Simulation summary

r²SCAN+rVV10 predicts that a surface Ge atom (bonded to 4 Ge; 0.8 Å below the surface's top heavy atom; one of 9 alike) of H–Ge(111) (one Ge–H bond per top-layer atom) has a bond distance R(Ge–Ge) of 2.44 Å.